* Al2O3 in the amorphous state, reaction Al-O + HF → Al-F + H-O of one molecule with one Al-O bond, for one representative 1.79 Å Al–O bond, attacked Al coordinated by 4 O, leaving O by 3 Al, at 125° and 134° to the breaking bond: r2SCAN on r2SCAN+rVV10 geometries (remark: the same calculation in r2SCAN+rVV10 missed its lab check on reaction energies; a learned potential made the glass; other bonds change too; the search is unsure in glasses with a metal; the molecule falls apart with no barrier; the attacked bond doesn't fully break) reaction energy (from the free gas and the empty glass, negative if favourable) -0.83 eV
* the reaction CH3NH* → CH3N* + H* on Ru(10-11): r2SCAN+rVV10//rev-vdW-DF2 (remark: not checked against measurements) reaction energy (each species adsorbed separately) -0.88 eV
* SiO2 in the amorphous state, reaction Si-O + HCl → Si-Cl + H-O of one molecule with one Si-O bond, typical-bond average, N = 3: rev-vdW-DF2 on r2SCAN+rVV10 geometries (remark: the same calculation in r2SCAN+rVV10 missed its lab check on reaction energies; a learned potential made the glass; at some sites the attacked bond doesn't fully break) reaction energy (from the free gas and the empty glass, negative if favourable) 1.07 eV
* bare Mo(110), reaction SiMe3(NMe2) → SiC4H12N* + CH3* (SiMe3(NMe2) = (dimethylamino)trimethylsilane), 1.12 nm² cell: optB88-vdW//r2SCAN+rVV10 (remark: not checked against measurements) reaction energy (from the separated reactants to the adsorbed products, with the surface annealed) -1.88 eV
* reaction Co(CH3CH(CH2)CH3)Cl* → CoCl* + CH3CH(CH2)CH3* on Al/Co-terminated CoAl(110): RPBE//rev-vdW-DF2 (remark: this method puts whole depositions too far uphill; the program warned about an electronic state) reaction energy (each species adsorbed separately) -0.74 eV
* MoSi2(10-11) surface reaction CHCHCHCHCH* → CHCHCHCCH* + H* (hexagonal crystal structure, Si-terminated slab): optB88-vdW//rev-vdW-DF2 (remark: not checked against measurements) reaction energy (each species adsorbed separately) -0.10 eV
* bare C54-phase TiSi2(001), reaction Hf(NMe2)4 → Hf(NMe2)3* + NMe2* (Hf(NMe2)4 = tetrakis(dimethylamido)hafnium), cell footprint 1.57 nm²: RPBE//r2SCAN+rVV10 (remark: not checked against measurements; the slab has a lower form) reaction energy (from the separated reactants to the adsorbed products, with the surface annealed) -0.41 eV
* AlH(CH3)2 + NiCl2 → AlH(CH3)2Cl + NiCl reaction with all species adsorbed on Al/Ni-terminated NiAl(110): optB88-vdW//rev-vdW-DF2 (remark: this method puts whole depositions too far uphill) reaction energy (each species adsorbed separately) 0.36 eV
* CO(ads) → C(ads) + O(ads) on Rh(111) covered with 4.0 C atoms nm⁻², 1.01 nm² of surface per periodic cell: optB88-vdW//rev-vdW-DF2 (remark: not checked against measurements) reaction energy (each species adsorbed separately) 1.76 eV
* clean W(110) surface, reaction SiH2(NEt2)2 → SiH(NEt2)2* + H* (SiH2(NEt2)2 = bis(diethylamino)silane) at a full inhibitor layer of aniline (bound by aniline → C6H6N* + ½ H2; 2.0 per nm²), cell footprint 1.48 nm²: rev-vdW-DF2//r2SCAN+rVV10 (remark: not checked against measurements) reaction energy (from the separated reactants to the adsorbed products) -2.14 eV
* H-terminated Si(001)-(2×1) except at the reaction site, reaction SiH3* + H* → SiH2* + H2(g) (elimination from an adsorbed fragment; the group's H leaves with the other site's H) at the two atoms of one dimer (Ge-SiH3 and Ge-H), cell cross-section 2.36 nm² parallel to the surface: HSE06-D3(BJ)//r2SCAN+rVV10 (remark: not checked against measurements; a structure isn't fully relaxed; the path's product lies well above the lowest) reaction energy (to the adsorbed products, before desorption) 2.38 eV, desorption energy of the gaseous product 0.04 eV
* amorphous AlOF, ligand transfer F* + Sn(acac)2 → acac* + SnF(acac), which hands acac to a top Al atom (originally bonded to 4 F and 2 O), 1.39 nm² cell: RPBE//r2SCAN+rVV10 (remark: not checked against measurements; one site of one small amorphous model; the product has a lower form; the starting site has a lower form) reaction energy (from the separated reactants to the separated products) 1.70 eV, desorption energy of the gaseous product -0.97 eV
* amorphous SiC:H dielectric whose H atomic fraction is 42% (represented by Si40C44H60), reaction Si-H + HF → Si-F + H2 of one molecule with one Si-H bond, lowest located in a site search for this bond type: PBE0-D3(BJ) on r2SCAN+rVV10 geometries (remark: the same calculation in r2SCAN+rVV10 missed its lab check on reaction energies; the glass is a bond-switching model) reaction energy (from the free gas and the empty glass, with the by-product removed to the gas, negative if favourable) -1.34 eV
* bond-breaking step that turns adsorbed Al(C2H5)3F into adsorbed Al(C2H5)3 plus fluorine adatom on Al/Rh-terminated RhAl(110): RPBE//rev-vdW-DF2 (remark: this method puts whole depositions too far uphill; a bond is so stretched that an adsorbate may be little more than its pieces) reaction energy (each species adsorbed separately) 0.11 eV
* BH2(a) → BH(a) + H(a) on the Co(0001) facet: r2SCAN+rVV10//rev-vdW-DF2 (remark: not checked against measurements) reaction energy (each species adsorbed separately) -0.01 eV
* loss of one F atom from adsorbed SiF2 to the surface, forming SiF* and F*, on Si-terminated NiSi2(111): r2SCAN+rVV10//rev-vdW-DF2 (remark: not checked against measurements) reaction energy (each species adsorbed separately) -0.04 eV
* Ta(110) with 4.9 Cl per nm² on its terrace, etch step *TaCl4 + *Cl → TaCl5(g) (the Ta is an adatom, and takes Cl from the terrace), 1.23 nm² cell: r2SCAN+rVV10 (remark: not checked against measurements; its electronic state is in doubt) reaction energy (to the adsorbed product in its lowest form found) 0.82 eV, desorption energy of the gaseous product (from its lowest adsorbed form found) 4.51 eV
* AlH2(a) → AlH(a) + H(a) on the Cu(111) facet: optB88-vdW//rev-vdW-DF2 (remark: this method puts whole depositions too far uphill) reaction energy (each species adsorbed separately) -0.13 eV
* amorphous Ta2O5 with 4.7 OH per nm², reaction OH* + aniline → NHPh* + H2O, 1.27 nm² cell: r2SCAN+rVV10 (remark: not checked against measurements; one patch of a glass that a learned potential made; the slab has a lower form) reaction energy (from the separated reactants to the adsorbed products) -0.42 eV, reaction energy (from the separated reactants to the separated products) 0.22 eV, desorption energy of the gaseous product 0.64 eV
* the reaction CH2C(O)O* → CHC(O)O* + H* on Ir(211): rev-vdW-DF2 (remark: not checked against measurements) reaction energy (each species adsorbed separately) -0.14 eV
* amorphous HfO2 film surface with an areal OH density of 6.7/nm², reaction OH* + PhCOOH → C7H5O2* + H2O (PhCOOH = benzoic acid), cell footprint 1.19 nm²: HSE06-D3(BJ)//r2SCAN+rVV10 (remark: not checked against measurements; one patch of a glass that a learned potential made; other bonds change too) reaction energy (from the separated reactants to the separated products) 0.03 eV, desorption energy of the gaseous product 1.74 eV
* otherwise clean Si(001)-2×1, reaction PH* → P* + H* (decomposition of an adsorbed fragment; the group's H moves to a surface Si atom that is bonded to its site) bridging neighbouring atoms of two dimers in one row (Si and Si), 2.36 nm² cell: HSE06-D3(BJ)//r2SCAN+rVV10 (remark: not checked against measurements; a state with two lone dangling bonds may have a lower, spin-polarized form; other bonds change too; the path was followed in a higher electronic state; the surface rearranged as it relaxed) reaction energy -0.92 eV
* bond-breaking step that turns adsorbed CCN into adsorbed C2 plus nitrogen adatom on Al/Sc-terminated Al3Sc(111): optB88-vdW//rev-vdW-DF2 (remark: not checked against measurements; the surface itself rearranges) reaction energy (each species adsorbed separately) -0.60 eV
* amorphous Si3N4 surface with 4.3 NH2 nm⁻² and 4.3 NH nm⁻², reaction N-H* + EtI → N-C2H5* + HI (EtI = iodoethane), cell footprint 1.16 nm²: ωB97M-V//r2SCAN+rVV10 with a CCSD(T) cluster correction (remark: not checked against measurements; its edge-sharing tetrahedra may be unusually reactive; one patch of a glass that a learned potential made; the slab has a lower form) reaction energy (from the separated reactants to the separated products) 0.21 eV
* breakup of surface-bound TiNI into surface-bound TiI and N fragments on (100)-oriented, N/Ti-terminated TiN: optB88-vdW//rev-vdW-DF2 (remark: this method puts whole depositions too far uphill) reaction energy (each species adsorbed separately) 3.06 eV
* surface step Ti(CH3)(ads) → Ti(ads) + CH3(ads) on Al3Ti(110) with Al termination: RPBE//rev-vdW-DF2 (remark: this method puts whole depositions too far uphill) reaction energy (each species adsorbed separately) 0.47 eV
* (0001) surface of GaN with hydrogen coverage outside the reaction site and a single indium atom in the nearest like top-layer position not bonded to that site, reaction CH3* + H* → CH4(g) (recombinative desorption) at two neighbouring top atoms (Ga-CH3 and Ga-H), H-covered to 0.75 monolayer, 1.05 nm² periodic surface cell: r2SCAN+rVV10 (remark: not checked against measurements) reaction energy (to the separated products) 2.09 eV, reaction energy (to the adsorbed products, before desorption) 2.04 eV, desorption energy of the gaseous product 0.06 eV